1. bare TiN(100) surface, reaction C2H5O* → C2H4 + O* + H* at a full inhibitor layer of ethanol (bound by EtOH → C2H5O* + ½ H2; 6.7 per nm²), 1.78 nm² of surface per supercell: r²SCAN+rVV10 (remark: this method missed its lab check on layers' densities and losses) ΔE‡ 2.12 eV, heat of reaction at the DFT energy level (ΔE), to adsorbed products 1.63 eV, reaction energy including product desorption 2.04 eV, desorption energy of the gaseous by-product 0.41 eV
2. a-SiO2 slab with 4.1 surface OH per nm², reaction O-[C3H9Si]* + Cu(dmap)2 → O-Cu(dmap)* + [C3H9Si]dmap (Cu(dmap)2 = bis(1-dimethylamino-2-propoxo)copper) at a full inhibitor layer of (dimethylamino)trimethylsilane (bound by SiMe3(NMe2) + H* → SiC3H9* + C2H7N; 2.8 per nm²), 1.45 nm² of surface per supercell: optB88-vdW//r²SCAN+rVV10 (remark: not checked against measurements; an unconfirmed saddle; crowded by its periodic images; one patch of a glass that a learned potential made; the slab has a lower form) activation barrier relative to the adsorbed state 2.43 eV